{"compound": "4H-carborundum", "system": "N interstitial defect adjacent to Ti substituting for Si, 4H polytype, charge +2, spin 1/2, on the quasi-cubic site of Si, about Cs symmetry, nucleus: C with 4 Si at 1.84 to 1.89 Å, 3.76 Å from the atom with the most spin, mean of 2 alike", "method": "r2SCAN on HSE06 geometries", "net unpaired spin inside the atomic Voronoi polyhedron [electrons]": 0.021}
{"compound": "wurtzite gallium(III) nitride", "system": "vacancy on the N sublattice adjacent to Mn substituting for Ga, charge +2, spin 3/2, about Cs symmetry, nucleus: Mn with 3 N at 1.90 to 1.91 Å, part of the defect and with the most spin", "method": "HSE", "remark": "may be spin-contaminated", "net unpaired spin inside the atomic Voronoi polyhedron [electrons]": 3.711, "s contribution to the site's PAW-sphere spin magnetisation [electrons]": 0.044, "integrated p spin density inside the atomic PAW sphere [electrons]": 0.030, "d-orbital spin population in the atom's PAW sphere [electrons]": 3.582}
{"compound": "zincblende gallium(III) arsenide", "space_group": "No. 216", "system": "Si substituting for Ga adjacent to O substituting for As, charge +1, spin 1/2, about C1 symmetry, nucleus: Si with 1 O at 1.62 Å and 3 As at 2.38 to 2.48 Å, part of the defect, 3.96 Å from the atom with the most spin", "method": "DD-PBE0 on HSE06 geometries", "remark": "this charge is never the stable one", "net unpaired spin inside the atomic Voronoi polyhedron [electrons]": 0.013}
{"compound": "baddeleyite (zirconium oxide)", "system": "Os substituting for Zr, charge -3, spin 1/2, about C1 symmetry, nucleus: Zr with 7 O at 2.06 to 2.22 Å, 3.55 Å from the atom with the most spin", "method": "PBEsol on HSE06 geometries", "remark": "this charge is never the stable one", "net unpaired spin inside the atomic Voronoi polyhedron [electrons]": 0.005}
{"compound": "o-hafnium dioxide", "space_group": "No. 29", "system": "N substituting for O adjacent to F substituting for O, charge -1, spin 1/2, on the O site with 3 Hf at a mean 2.10 Å and the O site with 4 Hf at a mean 2.18 Å, about C1 symmetry, nucleus: Hf with 6 O at 2.07 to 2.42 Å and 1 F at 2.15 Å, with the most spin", "method": "r2SCAN on HSE06 geometries", "remark": "this charge is never the stable one; the electron may be partly the host's own", "net unpaired spin inside the atomic Voronoi polyhedron [electrons]": 0.256}
{"compound": "monoclinic gallia", "system": "Zn substituting for Ga adjacent to Ti substituting for Ga, charge +1, spin 1/2, on the Ga site with 4 O at a mean 1.84 Å and the Ga site with 6 O at a mean 2.00 Å, about C1 symmetry, nucleus: Ga with 6 O at 1.93 to 2.07 Å, 2.04 Å from the atom with the most spin", "method": "r2SCAN on HSE06 geometries", "net unpaired spin inside the atomic Voronoi polyhedron [electrons]": -0.006}
{"compound": "rutile (titania)", "system": "Pd substituting for Ti, charge +2, spin 1, about Cs symmetry, nucleus: Ti with 6 O at 1.82 to 2.18 Å, 2.18 Å from the atom with the most spin, mean of 2 alike", "method": "PBEsol on HSE06 geometries", "remark": "a lower, rearranged state exists", "net unpaired spin inside the atomic Voronoi polyhedron [electrons]": -0.014}
{"compound": "hexagonal lanthanum(III) oxide", "space_group": "No. 164", "system": "N substituting for O adjacent to Al substituting for La, charge +2, spin 1/2, on the O site with 4 La at a mean 2.39 Å, about C1 symmetry, nucleus: La with 7 O at 2.39 to 2.75 Å, 5.42 Å from the atom with the most spin", "method": "r2SCAN on HSE06 geometries", "net unpaired spin inside the atomic Voronoi polyhedron [electrons]": 0.002}
{"compound": "wurtzite AlN", "space_group": "P63mc", "system": "Si on Al's site next to interstitial N, charge +1, spin 1/2, about Cs symmetry, nucleus: Al with 4 N at 1.87 to 1.89 Å, 4.21 Å from the atom with the most spin, mean of 2 alike", "method": "PBEsol on HSE06 geometries", "net unpaired spin inside the atomic Voronoi polyhedron [electrons]": 0.002}
{"compound": "diamond cubic elemental silicon", "system": "Ni interstitial defect adjacent to a substitutional S impurity, charge +1, spin 1/2, about C1 symmetry, nucleus: Si with 1 Ni at 2.28 Å and 3 Si at 2.31 to 2.34 Å, 2.28 Å from the atom with the most spin", "method": "HSE", "net unpaired spin inside the atomic Voronoi polyhedron [electrons]": 0.178, "s contribution to the site's PAW-sphere spin magnetisation [electrons]": 0.005, "integrated p spin density inside the atomic PAW sphere [electrons]": 0.067, "d-orbital spin population in the atom's PAW sphere [electrons]": -0.001}
{"compound": "rutile stannic oxide", "system": "Ir substituting for Sn, charge +2, spin 1/2, about D2h symmetry, nucleus: Ir with 6 O at 1.87 to 1.95 Å, part of the defect and with the most spin", "method": "r2SCAN on HSE06 geometries", "net unpaired spin inside the atomic Voronoi polyhedron [electrons]": 0.522}
{"compound": "hafnium zirconate (HfZrO4)", "space_group": "No. 7", "system": "vacancy on the O sublattice adjacent to Si substituting for Hf, polar orthorhombic phase, Hf and Zr in alternate (001) planes, charge -1, spin 1/2, on the O site with 2 Hf and 1 Zr at a mean 2.11 Å, about C1 symmetry, nucleus: Hf with 6 O at 2.01 to 2.28 Å, 3.29 Å from the atom with the most spin", "method": "r2SCAN on HSE06 geometries", "net unpaired spin inside the atomic Voronoi polyhedron [electrons]": 0.059}
{"compound": "zincblende gallium(III) phosphide", "space_group": "No. 216", "system": "Si substituting for Ga adjacent to O substituting for P, charge +1, spin 1/2, about Cs symmetry, nucleus: Ga with 4 P at 2.36 to 2.39 Å, 3.82 Å from the atom with the most spin, mean of 2 alike", "method": "PBEsol on HSE06 geometries", "remark": "this charge is never the stable one", "net unpaired spin inside the atomic Voronoi polyhedron [electrons]": 0.011}
{"compound": "bixbyite indium sesquioxide", "space_group": "No. 206", "system": "Bi substituting for In, charge +1, spin 1/2, on the In site with 6 O at a mean 2.19 Å, about C2 symmetry, nucleus: Bi with 6 O at 2.17 to 2.25 Å, part of the defect and with the most spin", "method": "HSE", "net unpaired spin inside the atomic Voronoi polyhedron [electrons]": 0.190, "s contribution to the site's PAW-sphere spin magnetisation [electrons]": 0.230, "integrated p spin density inside the atomic PAW sphere [electrons]": -0.042, "d-orbital spin population in the atom's PAW sphere [electrons]": -0.002}
{"compound": "zinc-blende InP", "space_group": "F-43m", "system": "In on P's site, charge +2, spin 1, about C3v symmetry, nucleus: In with 4 P at 2.54 to 2.57 Å, 6.49 Å from the atom with the most spin, mean of 6 alike", "method": "PBEsol on HSE06 geometries", "remark": "the ground state is unsure", "net unpaired spin inside the atomic Voronoi polyhedron [electrons]": 0.014}
{"compound": "quartz (silicon dioxide)", "space_group": "No. 154", "system": "Hf substituting for Si adjacent to F substituting for O, charge 0, spin 1/2, about C1 symmetry, nucleus: Si with 3 O at 1.61 to 1.62 Å, with the most spin", "method": "r2SCAN on HSE06 geometries", "remark": "this charge is never the stable one", "net unpaired spin inside the atomic Voronoi polyhedron [electrons]": 0.470}